At the HSE06 hybrid DFT level, Br-site S in Cu₂BeBr₄ [I4̄2m] (on 1 of 20 sublattice sites) shows a theoretical largest gap near E_F of 2.581 eV, a theoretical gap between the highest occupied and lowest unoccupied levels of 0.988 eV, a total spin moment per cell of 1 μB and a largest local magnetic moment (spin contribution) of 0.272 μB.